Simulation summary

bixbyite In2O3 [Ia-3], Ba on In's site, S6-symmetric In site, charge -1, no free-carrier scattering, 1e20 defects/cm³; r2SCAN + T-matrix and Boltzmann transport (remark: this method missed its lab check on dopants that give free carriers; the defect's scattering is probably a little low); mean phonon-defect scattering rate (0.5 THz) 0.039 ns⁻¹; mean phonon-defect scattering rate (1 THz) 1.3 ns⁻¹; mean phonon-defect scattering rate (1.5 THz) 31 ns⁻¹; mean phonon-defect scattering rate (2 THz) 28 ns⁻¹; mean phonon-defect scattering rate (3 THz) 73 ns⁻¹; mean phonon-defect scattering rate (4 THz) 64 ns⁻¹
zinc-blende InP [F-43m], interstitial Ni, charge +1, 1 unpaired electron, no free-carrier scattering, 1e20 defects/cm³; r2SCAN + T-matrix and Boltzmann transport (remark: this method missed its lab check on dopants that give free carriers; the defect's scattering is probably a little low; leaves out scattering by the defect's spin or reorientation); mean phonon-defect scattering rate (0.5 THz) 0.040 ns⁻¹; mean phonon-defect scattering rate (1 THz) 1.4 ns⁻¹; mean phonon-defect scattering rate (1.5 THz) 31 ns⁻¹; mean phonon-defect scattering rate (2 THz) 55 ns⁻¹; mean phonon-defect scattering rate (3 THz) 49 ns⁻¹
IGZO [R3m, no. 160], substitutional Hf impurity at the Ga site, modeled as ordered, q = +1 defects at 1E20/cm³, no phonon scattering by electrons or holes; HSE06 (partly with r2SCAN force constants) + T-matrix and Boltzmann transport (remark: the same calculation in r2SCAN missed its lab check on dopants that give free carriers; the defect's scattering is probably a little low; the real, disordered material conducts heat much less well); mean phonon-defect scattering rate (1.5 THz) 2.5 ns⁻¹
germanium-I, I substitutional, 1E20 defects/cc, defect charge +1, free-carrier scattering off; HSE06 (partly with r2SCAN force constants) + T-matrix and Boltzmann transport (remark: the same calculation in r2SCAN missed its lab check on dopants that give free carriers; rough, as its electronic state depends on the k-points; the force constants are rough); mean phonon-defect scattering rate (0.5 THz) 0.21 ns⁻¹; mean phonon-defect scattering rate (1 THz) 4.9 ns⁻¹; mean phonon-defect scattering rate (1.5 THz) 170 ns⁻¹; mean phonon-defect scattering rate (2 THz) 130 ns⁻¹; mean phonon-defect scattering rate (3 THz) 100 ns⁻¹; mean phonon-defect scattering rate (4 THz) 79 ns⁻¹
zinc-blende boron monoarsenide, W interstitial, uncharged defects, concentration 1×10^20 cm^-3; PBEsol (partly with r2SCAN force constants) + T-matrix and Boltzmann transport (remark: the same calculation in r2SCAN missed its lab check; from a small supercell, whose images affect the defect strongly; the force constants are rough); mean phonon-defect scattering rate (1.5 THz) 3.7 ns⁻¹; mean phonon-defect scattering rate (2 THz) 17 ns⁻¹; mean phonon-defect scattering rate (3 THz) 390 ns⁻¹; mean phonon-defect scattering rate (4 THz) 160 ns⁻¹; mean phonon-defect scattering rate (6 THz) 160 ns⁻¹; mean phonon-defect scattering rate (8 THz) 120 ns⁻¹
alpha-gallium mononitride, substitutional Si impurity at the N site, uncharged, spin moment 1 μB per defect, 1e20 defects per cm³; HSE06 (partly with r2SCAN force constants) + T-matrix and Boltzmann transport (remark: the same calculation in r2SCAN missed its lab check; leaves out scattering by the defect's spin or reorientation; the change in the bonds probably reaches beyond the atoms calculated; from a small supercell, whose images affect the defect strongly); mean phonon-defect scattering rate (1 THz) 1.2 ns⁻¹; mean phonon-defect scattering rate (1.5 THz) 7.9 ns⁻¹; mean phonon-defect scattering rate (2 THz) 40 ns⁻¹; mean phonon-defect scattering rate (3 THz) 150 ns⁻¹; mean phonon-defect scattering rate (4 THz) 170 ns⁻¹; mean phonon-defect scattering rate (6 THz) 86 ns⁻¹
3C-SiC [F-43m], W on Si's site, neutral, 2 unpaired electrons, 1e20 defects/cm³; HSE06 (partly with r2SCAN force constants) + T-matrix and Boltzmann transport (remark: the same calculation in r2SCAN missed its lab check; leaves out scattering by the defect's spin or reorientation; from a small supercell, whose images affect the defect strongly); mean phonon-defect scattering rate (2 THz) 6.5 ns⁻¹; mean phonon-defect scattering rate (3 THz) 990 ns⁻¹; mean phonon-defect scattering rate (4 THz) 100 ns⁻¹; mean phonon-defect scattering rate (6 THz) 49 ns⁻¹; mean phonon-defect scattering rate (8 THz) 75 ns⁻¹; mean phonon-defect scattering rate (12 THz) 78 ns⁻¹
β-trisilicon tetranitride, substitutional Pb impurity at the Si site, uncharged defects, concentration 1×10^20 cm^-3; r2SCAN + T-matrix and Boltzmann transport (remark: this method missed its lab check; this method makes the pure crystal's conductivity far too high); mean phonon-defect scattering rate (2 THz) 38 ns⁻¹; mean phonon-defect scattering rate (3 THz) 650 ns⁻¹; mean phonon-defect scattering rate (4 THz) 230 ns⁻¹; mean phonon-defect scattering rate (6 THz) 120 ns⁻¹; mean phonon-defect scattering rate (8 THz) 170 ns⁻¹; mean phonon-defect scattering rate (12 THz) 140 ns⁻¹
rutile tin(IV) oxide [P42/mnm, no. 136], substitutional Fe impurity at the Sn site, 1 × 10^20 defects per cm^3, each with charge -1 and 5 unpaired electrons, no phonon scattering by free carriers; r2SCAN + T-matrix and Boltzmann transport (remark: this method missed its lab check on dopants that give free carriers; the defect's scattering is probably a little low; leaves out scattering by the defect's spin or reorientation); mean phonon-defect scattering rate (1.5 THz) 0.37 ns⁻¹; mean phonon-defect scattering rate (2 THz) 1.1 ns⁻¹; mean phonon-defect scattering rate (3 THz) 7.3 ns⁻¹; mean phonon-defect scattering rate (4 THz) 25 ns⁻¹; mean phonon-defect scattering rate (6 THz) 16 ns⁻¹; mean phonon-defect scattering rate (8 THz) 20 ns⁻¹
β-gallium sesquioxide, Ni interstitial, 1 × 10^20 defects per cm^3, each with charge +2 and 2 unpaired electrons, no phonon scattering by free carriers; PBEsol (partly with r2SCAN force constants) + T-matrix and Boltzmann transport (remark: the same calculation in r2SCAN missed its lab check on dopants that give free carriers; the defect's scattering is probably a little low; leaves out scattering by the defect's spin or reorientation; the longest shear waves are probably too slow); mean phonon-defect scattering rate (1 THz) 1.0 ns⁻¹
zincite (zinc monoxide), substitutional Sb impurity at the Zn site, defect charge +2, spin moment 1 μB, 1×10²⁰ defects per cm³, phonon-electron scattering not included; r2SCAN + T-matrix and Boltzmann transport (remark: this method missed its lab check on dopants that give free carriers; the defect's scattering is probably a little low; leaves out scattering by the defect's spin or reorientation; the longest shear waves are probably too slow); mean phonon-defect scattering rate (0.5 THz) 3.7 ns⁻¹; mean phonon-defect scattering rate (1 THz) 160 ns⁻¹
monoclinic zirconium(IV) oxide, O vacancy, fourfold-coordinated O site, neutral, defect concentration 1×10²⁰ cm⁻³; r2SCAN + T-matrix and Boltzmann transport (remark: this method missed its lab check; the host's anharmonic force constants fit less well than usual; a lower structure may have been missed; this charge state may not be the stable one); mean phonon-defect scattering rate (1.5 THz) 0.62 ns⁻¹; mean phonon-defect scattering rate (2 THz) 1.9 ns⁻¹; mean phonon-defect scattering rate (3 THz) 12 ns⁻¹; mean phonon-defect scattering rate (4 THz) 25 ns⁻¹; mean phonon-defect scattering rate (6 THz) 29 ns⁻¹; mean phonon-defect scattering rate (8 THz) 29 ns⁻¹